r2SCAN+rVV10 predicts that the Al(111)–TeO2(101) interface (remark: the interface didn't stay intact) has an equilibrium interface separation deq of -0.25 angstrom. r2SCAN+rVV10 predicts that the Pd(001)–SrF2(110) interface has an equilibrium interface separation deq of 2.50 angstrom. r2SCAN+rVV10 predicts that Ir(111) on NaF(110) (rock salt structure) has an equilibrium interface separation deq of 2.43 angstrom. r2SCAN+rVV10 predicts that the Co(0001)–diamond-structured C(001) interface has an equilibrium interface separation deq of 1.63 angstrom. r2SCAN+rVV10 gives Ir(001) on BN(0001) (layered boron nitride structure) an equilibrium interface separation deq of 3.37 angstrom. r2SCAN+rVV10 gives Os(0001) on TiO2-ended SrTiO3(001) (cubic perovskite structure) an equilibrium interface separation deq of 2.12 angstrom. r2SCAN+rVV10 predicts that the Ir(001)–LiF(110) interface has an equilibrium interface separation deq of 2.33 angstrom. r2SCAN+rVV10 predicts that Ag(111) on SnO2(101) (rutile structure) has an equilibrium interface separation deq of 1.98 angstrom.